α-cristobalite SiO<sub>2</sub> (101) with silanol number α<sub>OH</sub> = 4.9 nm⁻² (single silanols), O atom (in C3H9O3Si; bonded to C and O; accepting an H bond from O) of the adsorbed product of the step O-SiMe3* + O3 → O-SiMe2(CH2-OOOH)* (earlier: SiMe3(NMe2) binds at O-H and loses NMe2 as HNMe2), coverage = 0.61/nm2 by r2SCAN+rVV10 (remark: the product may have lower forms) → bond distance R(O–C) 1.42 Å, internuclear distance of the oxygen-oxygen bond 1.45 Å, H···A distance as acceptor A in O–H···A 2.03 Å, height z (z = 0 at the top heavy atom of the adsorbate-free surface) 2.1 Å